| crystal | system | theory | relative energy vs. the P3m1 polymorph [meV/atom] |
|---|---|---|---|
| 4H-silicon carbide | started as P63mc (form 1) | PBE | -0.14 |